Q: What does DD-PBE0 on HSE06 geometries give for a vacancy of Al next to interstitial H in alpha-Al2O3 in R-3c (charge 0, spin 1, about C1 symmetry, nucleus: O with 3 Al at 1.87 to 1.99 Å, with the most spin) (remark: the ground state is unsure)?
A: The a_iso(¹⁷O) is -29.7 MHz, the electron–nuclear dipolar coupling constant T for ¹⁷O (A∥ = A_iso + 2T) is -64.8 MHz, the ¹⁷O quadrupolar coupling constant C_Q is -13.9 MHz and the integrated spin magnetization in the atom's Voronoi volume is 0.842 electrons.

Q: What does a mean-field microkinetic model on RPBE//rev-vdW-DF2 (worse than guessing on published processes) give for Ir grown on Ir(111) by thermal ALD with alternating CpIr(CO)2 and HCHO pulses (doses: 10 Pa for 2 s then 100 Pa for 10 s, with 5 s purges) (remark: this model missed its lab check; the precursor already loosens a ligand as it lands; the model has no sink for the precursor's carbon, so any that stays limits growth; no growth of Ir, with solid C favoured; that may be false, as this functional puts deposition too far uphill; not yet steady)?
A: The net per-cycle Ir growth at 200 °C is 0.00 atoms/nm².

Q: What does rev-vdW-DF2 give for CH3C(CH)CH2 on Al-terminated Al3Ta(110)?
A: The nearest-neighbour C_ads–Al_surf distance is 2.06 Å and the longest carbon-carbon bond length in the adsorbate is 1.51 Å.

Q: What does ωB97M-V//ωB97X-D3(BJ) give for the gas-phase dissociation RuCl(OH)⁺ → RuCl + OH⁺ (remark: not checked against measurements)?
A: The dissociation energy (T = 0 K) is 7.42 eV.

Task: estimate the r2SCAN+rVV10 result for a free-standing HfO2 slab (parent phase: polar orthorhombic Pca21, orientation: (001), cation layers: 4) (polar axis ∥ c, 2 (O → 2 F)/26 Å² on each face, +/− faces defined by as-cut P) (remark: not checked against measurements).
Answer: energy of the parent bulk crystal relative to the bulk monoclinic (P21/c) phase 44.8 meV per cation

Task: estimate the r2SCAN+rVV10 result for a P4mm KNbO3(001) slab between two SrO-terminated SrVO3(001) electrodes held at the same potential (monodomain ferroelectric of 17 cation planes with NbO2 terminations, cubic-perovskite-type SrVO3 epitaxially strained to it, atomically sharp interfaces) (remark: not checked against measurements; sensitive to the k-mesh; carriers spilled into the film in r2SCAN+rVV10, so barriers and fields reflect a pinned band edge, not the interface).
Answer: E_z in the film (+z along the out-of-plane polarization) -0.3 MV/cm

Task: estimate the HSE06 on r2SCAN geometries result for the shifted antiphase boundary on (110) in ZnSe in F-43m (after sliding sideways from the ideal structure, repeated every 30 Å) (remark: not checked against measurements).
Answer: calculated bandgap of the fault-free crystal 2.420 eV

Task: estimate the r2SCAN+rVV10 result for a Mo atom (bonded to 5 Cl, and to 4 Co of the surface) of intact adsorbed MoCl5 on bare Co(0001) (coverage 1.19 per nm²) (remark: at best metastable, as a reacted form is lower).
Answer: shortest Mo-Cl bond distance 2.33 Å, largest bond length d(Mo–Cl) 2.57 Å, minimum Mo–Co bond distance to the substrate 2.57 Å, longest adsorbate–surface Mo–Co bond 3.06 Å and vertical offset Δz from the highest non-H atom of the pre-adsorption surface 2.2 Å

Q: What does harmonic transition-state theory on r2SCAN+rVV10//rev-vdW-DF2 give for SiF2CH3* → CH3* + SiF2* on Co/Si-terminated CoSi(100) (remark: the same calculation in rev-vdW-DF2 missed its lab check on barriers; the slab's lower magnetic state isn't used)?
A: The decadic logarithm of the forward rate coefficient in s⁻¹ at 200 °C is 5.2, the decadic logarithm of the forward rate coefficient in s⁻¹ at 300 °C is 6.5, the decadic logarithm of the forward rate coefficient in s⁻¹ at 400 °C is 7.3 and the 300 °C reverse rate constant per site at unit coverages, log10(k/s⁻¹) is 8.6.

Q: What does r2SCAN+rVV10 give for a shorted capacitor of tetragonal (P4mm) PbTiO3 (001) between SrO-ended SrRuO3(001) electrodes (17 cation planes thick, ending in TiO2, cubic perovskite SrRuO3 strained to fit the film, abrupt single-domain model, with Sn in place of all the outermost cations at its top interface, polarized away from the top interface) (remark: not checked against measurements; carriers spilled into the film in r2SCAN+rVV10, so barriers and fields reflect a pinned band edge, not the interface)?
A: The thickness-direction zero-field polarization of the structure midway through the film is 56.9 μC cm⁻².

Task: estimate the GGA-PBEsol result for Pd migration along the Σ5 (310)[001] symmetric tilt grain boundary in fcc Au (remark: the same calculation in r2SCAN missed its lab check; may depend on the cell's width).
Answer: Pd interstitial(cy) migration barrier along [001] 0.52 eV and Pd interstitial(cy) migration barrier along [1-30] 0.52 eV

Task: estimate the HSE06 on r2SCAN+rVV10 geometries result for wurtzite AlN with Yb on 25% of the cation sites (stress-free, one quasi-random Al36Yb12N48 cell, uniform polarization reversal through the layered hexagonal structure) (remark: not checked against measurements).
Answer: switching barrier E_b 205.1 meV per formula unit

Q: What does r2SCAN+rVV10 give for Sn(NMe2)4 adsorbed on Si(111), with one CH3 on each top Si atom (molecular adsorption, coverage 0.87 nm⁻²)?
A: The net atoms-in-molecules (Bader) charge on the adsorbate is 0.00 e and the change in vacuum level on adsorption is -0.06 eV.

Q: What does ωB97M-V/C-PCM//B3LYP-D4 give for water-induced Si–O bond scission in aqueous Si(OH)3-OSiH3 (a molecular model of SiO2) (associative pathway in pure water, 6 extra explicit H2O) (remark: this method missed its lab check; in ωB97M-V/SMD it lies below a neighboring minimum, so is no barrier from that side)?
A: The activation free energy ΔG‡ from the isolated reactants to TS1 at 25 °C (H transfer with formation of the Si-O bond) is 71.5 kJ mol⁻¹, the relative Gibbs energy of TS2 (hydrogen transfer, 25 °C, separated reactants as zero) is 78.0 kJ mol⁻¹ and the free energy of the third transition state (Si-O bond breaking) with respect to the isolated reactants at 25 °C is 72.3 kJ mol⁻¹.

Task: estimate the LAK on r2SCAN geometries result for an O atom (bonded to 2 Ga and 2 Zn; to 2 Ga and 1 Zn without the defect; 3.43 Å from the defect) at interstitial H (charge -1; as a hydroxyl; nearest metals Ga at 2.4 Å, Zn at 2.5 Å, In at 2.5 Å, Zn at 3.0 Å and In at 3.0 Å) in a-InGaZnO4 at a low density of 4.75 g/cm³ (remark: such values missed their lab check; a learned potential made the glass; it may ionize in a larger cell; metals trap two of the electrons, and in HSE06 such forms are almost never as stable as charge +1).
Answer: electric quadrupole coupling constant C_Q of the O-17 nucleus -2.59 MHz

Task: estimate the ωB97X-D3(BJ) result for gaseous Zr(SiH3)(OMe)3⁻ (doublet, anion of: trimethoxo(silyl)zirconium).
Answer: zero-point vibrational energy (ZPVE) 3.958 eV

Q: What does r2SCAN+rVV10 give for the reaction CH3O3S* + H2O → MeSO3H + OH* at a full inhibitor layer of methanesulfonic acid (bound by MeSO3H + OH* → CH3SO3* + H2O; 3.4 per nm²) on amorphous SiO2 with 4.1 OH/nm² (supercell area of 1.45 nm²) (remark: this method missed its lab check on layers' densities and losses; one patch of a glass that a learned potential made; the slab has a lower form)?
A: The E_a from the adsorbed state is 0.90 eV, the energy of the transition state with respect to the separated reactants is 0.30 eV, the reaction energy from the separated reactants to the adsorbed products is -0.33 eV, the reaction energy between isolated reactants and isolated products is 0.47 eV, the ΔE_rxn (separated reactants → separated products, surface annealed) is 0.24 eV and the desorption energy of the gaseous by-product is 0.80 eV.

Task: estimate the PBE0-D3(BJ)/SMD//B3LYP-D4 result for aqueous-phase scission of the germanium–oxygen bond in Ge(OH)F2-OGe(OH)3 (a molecular model for GeO2) by H2O2 (whose oxygen–oxygen bond stays intact) (3 extra explicit H2O, [etchant] = 1 M, associative pathway) (remark: this method missed its lab check).
Answer: Gibbs free energy of association of the separated reactants into the reactant complex at 25 °C 5.7 kJ mol⁻¹, relative Gibbs energy of TS1 (Ge-O formation, 25 °C, separated reactants taken as zero) 22.5 kJ mol⁻¹, ΔG for forming the first intermediate, an adduct, from the separate reactants at 25 °C -2.4 kJ mol⁻¹, Gibbs energy of the Ge–O bond-forming transition state (TS2) at 25 °C measured from the reactants at infinite separation 28.8 kJ mol⁻¹, G_rel of intermediate 2 (adduct, 25 °C, reference: reactants at infinite separation) 17.1 kJ mol⁻¹ and TS3 free energy referenced to the free reactants (H transfer, 25 °C) 23.0 kJ mol⁻¹

Q: What does r2SCAN on r2SCAN+rVV10 geometries give for the reaction Si-O + HF → Si-F + H-O of one molecule with one Si-O bond in vitreous Zn2SiO4 (attack on Si with 4 O ligands, at one bond of length 1.64 Å selected for a low TS, leaving O attached to 1 Si and 2 Zn at 108° and 125° relative to the bond) (remark: not checked against measurements; a learned potential made the glass; other bonds change too; the search is unsure in glasses with a metal; the molecule is no longer intact at the start; includes a lasting rearrangement of the glass)?
A: The pre-reactive complex energy relative to the separated reactants (free molecule and empty glass) is -0.79 eV.

Task: estimate the r2SCAN on r2SCAN+rVV10 geometries result for a surface Rh atom (bonded to 9 Rh, and to C of the adsorbate; level with the adsorbate-free surface's top heavy atom; one of 3 alike) beside reacted GaMe3 (split into CH3Ga (on Rh) and 2 × CH3 (on Rh)) on clean (111) surface of rhodium (coverage = 1.01/nm2) (remark: other products may be lower).
Answer: net Bader charge of the rhodium atom in the ground state 0.04 e, Rh Bader charge (core-hole state, incl. hole charge) -0.07 e and difference between the highest and lowest initial-state Rh 3d5/2 shifts of like atoms 0.08 eV

Q: What does r2SCAN + spin-orbit coupling give for GePtY in #62 (r²SCAN meta-GGA geometry, axes labelled c, a, b from longest to shortest)?
A: The (ρ₀λ)_a, constant mean free path is 24.0 ×10⁻¹⁶ Ω m², the resistivity–mean free path product for transport along b, constant-λ approximation is 12.0 ×10⁻¹⁶ Ω m², the (ρ₀λ)_c, constant mean free path is 27.2 ×10⁻¹⁶ Ω m² and the ρ·λ (constant-MFP model, with ρ taken as 3/Tr σ) is 18.6 ×10⁻¹⁶ Ω m².

Task: estimate the TASK on r2SCAN geometries result for R3m InGaZnO4 with 6.25% of the O atoms replaced by H (3.1×10²¹ cm⁻³) (crystal with Ga and Zn in separate layers, periodic array of neutral dopants, site beside 1 Ga and 3 Zn, at the undoped r2SCAN lattice, no spin-orbit coupling) (remark: not checked against measurements; the Fermi level is uncertain).
Answer: Fermi energy measured from the bottom of the conduction band 1.409 eV

Q: What does r²SCAN give for the Mn_N defect in AlN2Ti in #141 (chemically ordered alloy) (remark: not checked against measurements)?
A: The solution energy of Mn relative to bulk Mn and N2 is 9.27 eV.

Task: estimate the r²SCAN result for an O atom (neighbours Zn at 1.89 Å (which has 4 O), Zn at 1.93 Å (4 O), In at 2.09 Å (5 O); 3.3 Å from the defect) at an O vacancy (charge +1; the missing O was bonded to 3 In; nearest metals In at 2.0 Å, In at 2.0 Å, In at 2.2 Å, Zn at 3.2 Å and Zn at 3.2 Å) in non-crystalline In-Zn oxide of metal composition In:Zn = 1:5 (remark: not checked against measurements; a learned potential made the glass; it may ionize in a larger cell; this form is never the stable one in HSE06).
Answer: ¹⁷O Fermi contact term -33.6 MHz, smallest-magnitude principal component of the oxygen-17 hyperfine interaction -22.6 MHz, intermediate-magnitude ¹⁷O A-tensor principal component -22.9 MHz and largest-magnitude principal value of the ¹⁷O hyperfine tensor -55.3 MHz

Task: estimate the HSE result for the (V_O + V_La) complex in hexagonal La2O3 in #164 (minimum-energy configuration at every charge state) (remark: not checked against measurements).
Answer: relaxation volume (charge state -1, electron reservoir at the VBM) 9.4 Å³, ΔV_rel (q = -1, E_F = E_C) 8.5 Å³, ∂E^f/∂ε_biax, (001) plane, tensile ε > 0, q = -1, E_F = VBM -72 meV/%, lowest slope of formation energy vs. tensile strain among defect orientations, uniaxial stress along [100], charge -1, Fermi level at the valence band maximum -16 meV/% and maximum strain derivative of the defect formation energy over orientations, uniaxial tension along [100], charge state -1, Fermi level at the VBM -5 meV/%

Task: estimate the PBEsol + Landauer transport result for the (-5 9 -4)/(-18 7 11) asymmetric tilt grain boundary with a 56.4° misorientation about [111] in fcc Cu (remark: the same calculation in r2SCAN missed its lab check; a lower structure may exist; may depend on the cell's size; may not be converged).
Answer: areal resistance 0.155 fΩ m², mean reflection coefficient for electrons arriving from the (-5 9 -4) grain 14.7 %, mean reflection coefficient for electrons arriving from the (-18 7 11) grain 15.2 % and ballistic Landauer conductance per unit area 0.9656 ×10¹⁵ S/m²

Q: What does optB88-vdW//rev-vdW-DF2 give for SiF2CH3(a) → SiFCH3(a) + F(a) on NiSi(111)-Ni/Si (remark: the same calculation in rev-vdW-DF2 missed its lab check)?
A: The activation energy from the adsorbed reactant is 0.69 eV.

Task: estimate the PBE0-D3(BJ)//ωB97X-D3(BJ) result for the gas-phase ion-pair formation e⁻ + GeMe → Ge⁺ + CH3⁻ + e⁻ (remark: not checked against measurements).
Answer: thermodynamic threshold energy at 0 K 10.49 eV

Task: estimate the r2SCAN on r2SCAN+rVV10 geometries result for the reaction Si-O + H2 → Si-H + H-O of one molecule with one Si-O bond in phosphosilicate glass with one P to eight Si (modelled as Si32P4O74) (at one 1.63 Å bond picked for a low transition state, with the attacked Si bonded to 4 O, and the leaving O to 2 Si at an angle of 127° to the bond) (remark: not checked against measurements; the glass is a bond-switching model).
Answer: pre-reactive complex energy relative to the separated reactants (free molecule and empty glass) -0.02 eV

Task: estimate the rev-vdW-DF2 result for solid Y(C5Me5)2(allyl) (molecular crystal in the P21/c structure, primitive cell of 4 formula units) (remark: this method missed its lab check on differences between like compounds; this functional's sublimation energies depend on the pseudopotentials).
Answer: sublimation energy excluding zero-point and thermal contributions 130.0 kJ mol⁻¹, molar enthalpy of sublimation at T = 298 K, taken as the electronic sublimation energy minus 2RT 125.0 kJ mol⁻¹, energy cost of breaking up the lattice into free molecules without geometry relaxation 134.7 kJ mol⁻¹ and negative of the monomer deformation energy in the crystal (−E_def) -4.8 kJ mol⁻¹

Task: estimate the GGA-PBEsol result for wurtzite Al0.67Sc0.33N doped with 12.5% B on the cation sites (zero external stress, random alloy modelled by one Al26Sc16B6N48 SQS, no domain walls) (remark: the same calculation in r2SCAN+rVV10 missed its lab check).
Answer: piezoelectric coefficient d33 34.3 pm/V, piezoelectric coefficient d31 -11.7 pm/V, piezoelectric coefficient d15 -2.6 pm/V and d33,f of a substrate-clamped film along the c axis 16.34 pm/V

Task: estimate the r2SCAN-D4/SMD//B3LYP-D4 result for the aqueous cleavage of the In-O bond of In(OH)2(H2O)-OSi(OH)3 (a cluster model of a silicate of In) by HF (3 further explicit waters, etchant at 1 mol/L, a path on which the metal first binds the new group) (remark: this method missed its lab check; includes the metal's uptake of water; the metal may hold too few waters; forms with a further bridge, which can be much lower, were left out).
Answer: Gibbs free energy of association of the separated reactants into the reactant complex at 25 °C -49.0 kJ mol⁻¹, relative Gibbs energy of TS1 (In-F formation, 25 °C, separated reactants taken as zero) -31.1 kJ mol⁻¹, ΔG(INT1) at 25 °C relative to separated reactants (scissile bond intact, incoming non-water ligand coordinated to the metal) -62.7 kJ mol⁻¹, TS2 free energy vs. free reactants (2 H transfers, 25 °C) -46.0 kJ mol⁻¹, G(INT2) − G(separated reactants) at 25 °C (bond intact, new non-aqua ligand on the metal) -47.1 kJ mol⁻¹ and free energy of the third transition state (In-O bond breaking) with respect to the isolated reactants at 25 °C -30.5 kJ mol⁻¹